Computed values

PBE0-1/3 run on aluminium tantalate (AlTaO4) (F-43m, #216) (remark: without LO-TO splitting) finished: highest Γ-point phonon frequency = 1099 cm⁻¹
DFT-HSE06 run on ScZrRuPt (F-43m, #216), (001) biaxial strain, ε = +2% (remark: without LO-TO splitting) finished: highest Γ-point phonon frequency = 275 cm⁻¹
DFT-r2SCAN run on La3O4At (P4/mmm, #123) (remark: without LO-TO splitting) finished: highest Γ-point phonon frequency = 509 cm⁻¹
MACE-MPA-0 (machine-learned potential) run on SrTi2C2 (I4/mmm, #139) (remark: without LO-TO splitting) finished: highest Γ-point phonon frequency = 444 cm⁻¹